Within HSE06@PBE, an isolated sheet of MoSTe (biaxially strained in plane by -1.5%) (remark: doubtful) is found to have an ionization potential of 4.74 eV.
Within PBE, an isolated sheet of W2MoS3Se3 (remark: doubtful) is found to have an ionization potential of 5.29 eV.
An isolated sheet of Al2SeS was studied in HSE06@PBE (remark: doubtful), where its ionization potential equals 6.59 eV.
An isolated sheet of W2S3Se (uniaxial Δa/a_0 = +0.5%, with a the shortest lattice vector) was studied in PBE0@PBE (remark: doubtful), where its ionization potential equals 5.93 eV.
Within PBEsol, an isolated sheet of VReSe2S2 (remark: doubtful) is found to have an ionization potential of 5.41 eV.
Within PBEsol, an isolated sheet of HfSn3Se6S2 (biaxially strained in plane by -1.5%) is found to have an ionization potential of 5.92 eV.
An isolated sheet of HfSSe was studied in PBEsol, where its ionization potential equals 5.70 eV.
An isolated sheet of TiPt2S2Se4 (uniaxial Δa/a_0 = -1%, with a the shortest lattice vector) was studied in SCAN (remark: doubtful), where its ionization potential equals 5.74 eV.
A sheet of As2S3 (+2% uniaxial strain in its plane, at right angles to a shortest lattice vector, other dimensions held) was studied in HSE06@PBE, where its ionization potential equals 6.27 eV.
An isolated sheet of magnesium scandium selenide (MgSc2Se4) was studied in WC, where its ionization potential equals 5.60 eV.
A sheet of Ga6TeSe2S3 (+1.6% uniaxial strain along a shortest lattice vector, other dimensions held) was studied in r2SCAN+D3(BJ) (remark: doubtful), where its ionization potential equals 6.25 eV.
An isolated sheet of hafnium disulfide (HfS2) (uniaxial Δa/a_0 = -2%, with a the shortest lattice vector) was studied in PBE, where its ionization potential equals 6.29 eV.
An isolated sheet of ZrSnS2Se2 (biaxially strained in plane by +1%) was studied in PBE, where its ionization potential equals 6.29 eV.
An isolated sheet of MnBi2S4 (biaxially strained in plane by +1%) was studied in HSE06, where its ionization potential equals 6.25 eV.
An isolated sheet of GaSbBr6 (biaxially strained in plane by +6%) was studied in PBE, where its ionization potential equals 6.99 eV.
Within HSE06@PBE, a sheet of SnSe2 (+2.4% biaxial strain in its plane) is found to have an ionization potential of 6.70 eV.
An isolated sheet of MoSSe was studied in LDA (remark: doubtful), where its ionization potential equals 5.52 eV.
An isolated sheet of HfZrS4 (uniaxial strain of +2.4% parallel to the shortest primitive vector, no Poisson relaxation) was studied in PBEsol, where its ionization potential equals 6.35 eV.
Within LDA, an isolated sheet of WTeSe (biaxially strained in plane by +0.75%) is found to have an ionization potential of 5.09 eV.
Within LDA, an isolated sheet of platinum dioxide (PtO2) is found to have an ionization potential of 7.05 eV.
An isolated sheet of Ga4TeSeS2 was studied in B3LYP+D3(BJ)-ATM (remark: doubtful), where its ionization potential equals 6.02 eV.
A sheet of Ti2GeO2 (on the lattice of V2GeO2) was studied in optB88-vdW, where its ionization potential equals 5.42 eV.
Within LDA, an isolated sheet of Mg2SnBr6 is found to have an ionization potential of 6.69 eV.
An isolated sheet of manganese(II) bromide (MnBr2) (biaxially strained in plane by +1%) was studied in r2SCAN, where its ionization potential equals 6.60 eV.
Within revPBE, an isolated sheet of Ga2TeSe (biaxially strained in plane by +3%) (remark: doubtful) is found to have an ionization potential of 5.54 eV.
Within LDA, an isolated sheet of ZrSSe is found to have an ionization potential of 5.98 eV.
Within PBE, an isolated sheet of GeNBr (using the TiNBr cell parameters) is found to have an ionization potential of 6.66 eV.
Within rSCAN, a sheet of SnGeSb4Te8 (remark: doubtful) is found to have an ionization potential of 5.28 eV.
An isolated sheet of zirconium disulfide (ZrS2) (uniaxial Δa/a_0 = +0.75%, with a the shortest lattice vector) was studied in LDA, where its ionization potential equals 6.55 eV.
Within PBEsol, an isolated sheet of SnGeBi4Se4Te4 (remark: doubtful) is found to have an ionization potential of 4.94 eV.
A sheet of BiSbTe3 (+0.8% biaxial strain in its plane) was studied in PBE0@PBE (remark: doubtful), where its ionization potential equals 5.64 eV.
An isolated sheet of tungsten ditelluride (WTe2) was studied in LAK, where its ionization potential equals 4.71 eV.